formula  space group  system  experiment  method  remark  result
TiMo3Ru4  Cmmm, No. 65  -  -  GGA-PBEsol  -  density of electronic states g(E) within roughly 0.2 eV on either side of the Fermi level 0.625 states/eV per atom
FeCoPtNi  Pmmm, No. 47  -  -  GGA-PBEsol  -  density of electronic states g(E) within roughly 0.2 eV on either side of the Fermi level 0.713 states/eV per atom; average Fermi velocity 3.405 10⁵ m/s; spin polarization P close to the Fermi level -41.27 %; max. atomic spin moment m_s 2.844 μ_B
CuCdSb  F-43m, No. 216  -  -  GGA-PBEsol  -  density of electronic states g(E) within roughly 0.2 eV on either side of the Fermi level 0.310 states/eV per atom; average Fermi velocity 8.687 10⁵ m/s
CuPbSTe  R3m, No. 160  -  -  LDA (VWN)  -  density of electronic states g(E) within roughly 0.2 eV on either side of the Fermi level 0.616 states/eV per atom; average Fermi velocity 6.018 10⁵ m/s
D019 V3Sn  -  -  -  r²SCAN  -  density of electronic states g(E) within roughly 0.2 eV on either side of the Fermi level 1.142 states/eV per atom
Mn3Fe3Sn2  P-6m2, No. 187  -  -  AM05  -  density of electronic states g(E) within roughly 0.2 eV on either side of the Fermi level 0.964 states/eV per atom; spin polarization P close to the Fermi level 2.49 %; max. atomic spin moment m_s 2.077 μ_B
YBaCuFeO5  P4mm, No. 99  ε_biax = -2.4% in the (001) plane  -  GGA-PBEsol  -  density of electronic states g(E) within roughly 0.2 eV on either side of the Fermi level 0.267 states/eV per atom; spin polarization P close to the Fermi level -33.27 %; max. atomic spin moment m_s 3.429 μ_B; energy relative to the unstrained structure 16.72 meV per atom; average in-plane normal stress (+ tensile, − compressive) -8.897 GPa
TiNbN2  P4/mmm  +1% uniaxial strain along [001], other dimensions held  -  GGA-PBEsol  -  density of electronic states g(E) within roughly 0.2 eV on either side of the Fermi level 0.437 states/eV per atom; average Fermi velocity 8.328 10⁵ m/s; energy relative to the unstrained structure 1.867 meV per atom; uniaxial stress (tension positive) 6.847 GPa
Si6O  P-31m, No. 162  -  -  DFT-LDA  -  density of electronic states g(E) within roughly 0.2 eV on either side of the Fermi level 0.353 states/eV per atom
Mn4N  Pm-3m  -  ordered moment = 3.8 μB (for Mn, 1a site)  GGA-PBE  doubtful  density of electronic states g(E) within roughly 0.2 eV on either side of the Fermi level 0.997 states/eV per atom; spin polarization P close to the Fermi level 56.53 %; max. atomic spin moment m_s 3.222 μ_B
InScPI  P4mm, No. 99  under an applied pressure of 1.5 GPa  -  r²SCAN  -  density of electronic states g(E) within roughly 0.2 eV on either side of the Fermi level 0.079 states/eV per atom
MnFe2  P-3m1, No. 164  -  -  GGA-PBE  -  density of electronic states g(E) within roughly 0.2 eV on either side of the Fermi level 1.200 states/eV per atom; average Fermi velocity 2.799 10⁵ m/s; spin polarization P close to the Fermi level 51.97 %; max. atomic spin moment m_s 2.099 μ_B